Calculated properties

## O vacancy with added H and OH near the interface of SiO2 on the polar faces of 4H-SiC, 0.9 Å into the a-SiO2 from interface 1, (0001) Si face of 4H-SiC in contact with SiO2
HISS results
remark: one site in one model; a lower structure may be missing; not checked against measurements
binding energy (positive if bound) relative to a free H atom and a free OH radical (charge +2 before and after): 9.11 eV
binding energy (positive if bound) relative to a free H atom and a free OH radical (charge +1 before and after): 9.12 eV
binding energy (positive if bound) relative to a free H atom and a free OH radical (charge 0 before and after): 6.58 eV
binding energy (positive if bound) relative to a free H atom and a free OH radical (Fermi level at the VBM of 4H-SiC): 9.11 eV
binding energy (positive if bound) relative to a free H atom and a free OH radical (Fermi level at mid-gap of 4H-SiC): 7.34 eV
binding energy (positive if bound) relative to a free H atom and a free OH radical (Fermi level at the CBM of 4H-SiC): 6.58 eV

## Ge(111) surface with each topmost Ge atom bonded to one H atom, etch step (*Ge)GeF3 + HF(g) + H2O(g) → *GeH + GeF4(g) + H2O(g) (HF breaking the last Ge-Ge back bond, with H2O as the proton's relay; once the site has reacted with 2 HF), computational cell spanning 1.25 nm² in the surface plane
rev-vdW-DF2//r2SCAN+rVV10 results
remark: r2SCAN+rVV10 missed its lab check on barriers; a barrierless path may exist; a better way to the gas may need less; a lower path may exist; other bonds change too; the product probably lies well above its usual form
overall reaction barrier, taken as the greatest climb from any state to a later one on the energy profile including desorption: 2.17 eV

## a shorted capacitor of wurtzite Al0.86B0.14N (0001) between N-ended MoN(0001) electrodes, 8 cation planes thick, ordered alloy with zigzag chains of the rarer cation, NiAs-type MoN strained to fit the film, abrupt single-domain model
spin-polarized r2SCAN+rVV10 on geometries relaxed without spin results
remark: the same calculation in HSE06 missed its lab check; the electrode is strained by up to 6.4%; an electrode reconstructed; sensitive to spin
EC − EF at the interface that the polarisation points away from: 4.29 eV
n-type Schottky barrier with polarisation pointing towards the interface: 2.88 eV
Schottky barrier for holes ΦBp (P away from the contact): 0.68 eV
Φp (P pointing toward the interface): 2.09 eV

## SiHCl2(ads) on TiSi2(111) (C54 phase, Si-terminated, precovered with CH3 at 10.3 × 10¹⁴ cm⁻²), 1.36 nm² of surface per periodic cell
rev-vdW-DF2 results
remark: the surface itself rearranges; includes a transfer of charge that depends on the cell, and is probably overstated; the layer has a lower arrangement that the search missed; may include a further rebuilding of the surface
Bader net charge Q_ads: -0.48 e
adsorption-induced work function shift Δφ: 1.31 eV
highest harmonic vibrational frequency of the adsorbate: 2001 cm-1

## reaction Co(CH3C(O)CC(CH3)O)* → Co* + CH3C(O)CC(CH3)O* on Co/Si-terminated CoSi2(110)
optB88-vdW//rev-vdW-DF2 results
remark: the same calculation in rev-vdW-DF2 missed its lab check; the barrier may be too low, as DFT didn't follow the whole path
Ea from the adsorbed reactant: 0.30 eV

## parallel-plate capacitor of wurtzite-type Al0.86B0.14N(0001) with both Pt(111) plates grounded, abrupt-interface single-domain slab with 8 cation planes, minority cations forming ordered zigzag chains, film lattice imposed in plane on fcc Pt, polarization directed toward higher plane numbers
r2SCAN+rVV10 results
remark: not checked against measurements; an electrode reconstructed
average cation Bader charge in cation layer 1: 2.37 e
average cation Bader charge in cation layer 2: 2.36 e
average cation Bader charge in cation layer 3: 2.36 e
average cation Bader charge in cation layer 4: 2.36 e
average cation Bader charge in cation layer 5: 2.36 e
average cation Bader charge in cation layer 6: 2.36 e

## clean rutile SnO2(110), N atom (in C9H17HfN2; bonded to 2 C and Hf; N-C 1.41 to 1.44 Å, N-Hf 2.12 Å) of reacted HfCp(NMe2)3 (split into C9H17HfN2 (on O) and C2H6N (on Sn)), θ = 0.78 nm⁻²
r2SCAN+rVV10 results
remark: other products may be lower
height h above the top non-H atom of the adsorbate-free slab: 2.1 Å

## single Sr atom on freestanding monolayer 1H-MoTe2 with a V_Mo defect, initial adsorption site, periodic layer of 62 atoms per supercell
r2SCAN+rVV10 results
remark: the spin state depends on the k-mesh
HOMO energy relative to the vacuum level on the atom's side: -3.72 eV
lowest unoccupied eigenvalue aligned to the electrostatic vacuum potential on the atom's side: -3.43 eV

## adsorbed Pt 5-mer on clean rutile-type TiO2(110), no chemical reaction with the support
GGA-PBEsol results
remark: the same calculation in r2SCAN+rVV10 missed its lab check; depends on the slab's thickness
energy difference between heaped or upright and flat-lying structures (former minus latter): -0.71 eV

## hydroxylated α-Al2O3(0001), with 15.3 bridging OH per nm², band of the C-C stretch of CH3 bonded to C (mixed with the C-C stretch of C bonded to three C and Ru; skeletal bend at Ru bonded to six C and O; the lower in wavenumber of 2 such; one mode per cell) at the reacting site after the step Ru(dmbd)(CO)3 → Ru(dmbd)(CO)2* + CO (dmbd = 2,3-dimethylbutadiene), 1.4 nm² cell
GGA-PBEsol results
remark: such values missed their lab check in r2SCAN+rVV10; the product may have lower forms
vibrational frequency in the harmonic approximation: 725 cm-1

## gaseous RuBr4, name: ruthenium tetrabromide
binary-encounter-Bethe (BEB) theory on G0W0 levels//ωB97X-D3(BJ) results
remark: not checked against measurements
total electron impact ionisation cross-section at 70 eV: 22.5 Å²
total electron impact ionisation cross-section at 100 eV: 21.2 Å²
total electron impact ionisation cross-section at 200 eV: 16.2 Å²
total electron impact ionisation cross-section at 500 eV: 9.21 Å²
total electron impact ionisation cross-section at 1000 eV: 5.51 Å²

## amorphous In-Zn oxide (In:Zn = 1:1), In atom (bonded to 5 O; 2.62 Å from the defect) at interstitial H (charge -1; as a hydroxyl; nearest metals In at 2.6 Å, In at 2.7 Å, In at 3.2 Å, In at 3.2 Å and In at 3.4 Å)
HSE06 on r2SCAN geometries results
remark: such values missed their lab check, which had only other elements; a learned potential made the glass; it may ionize in a larger cell; metals trap two of the electrons, and in HSE06 such forms are almost never as stable as charge +1
quadrupole coupling constant C_Q of ¹¹⁵In: -158 MHz

## amorphous Si3N4 surface bearing 4.3 fluorine atoms and 4.3 NH groups per square nanometer, etch step (*N)2(*NH)SiF + F2(g) → (*N)2SiF2···*NHF (F2 adding across the Si-N back bond (to *NH)), initial d(Si–F) = 1.59 Å and d(Si–N) = 1.69, 1.80, 1.84 Å at the reacting Si, cell area 1.16 nm²
RPBE//r2SCAN+rVV10 results
remark: not checked against measurements; one patch of a glass that a learned potential made; one site of one small amorphous model; the surface is metastable, as it has a lower form
net energy change from non-interacting reactants to product at the preferred site among those tested: -1.16 eV

## non-crystalline Ga-Zn oxide of metal composition Ga:Zn = 1:1, O atom (bonded to 2 Ga and 1 Zn; 3.75 Å from the defect) at an O vacancy holding one H (charge +1; as H on metal; the missing O was bonded to 2 Ga and 1 Zn; nearest metals Ga at 1.8 Å, Ga at 1.9 Å, Zn at 2.6 Å, Zn at 2.9 Å and Ga at 3.3 Å)
HSE06 on r2SCAN geometries results
remark: such values missed their lab check; a learned potential made the glass
¹⁷O QCC (C_Q): 5.82 MHz

## interstitial H in amorphous In-Zn oxide (In:Zn = 2:1), 168-atom sample no. 6, Fermi level at the conduction band minimum, against ½H2
HISS results
remark: a learned potential made the glass; not checked against measurements
site-minimum formation energy, charge +1: -1.02 eV

## Mg/Si co-doped rocksalt Al0.75Sc0.25N with 2.08% Mg and 2.08% Si on the cation sites, zero external stress, random alloy modelled by one Al34Sc12SiMgN48 SQS
HSE06 on r2SCAN+rVV10 geometries results
remark: the same calculation in r2SCAN+rVV10 missed its lab check
energy referenced to the wurtzite polymorph: 166.1 meV per formula unit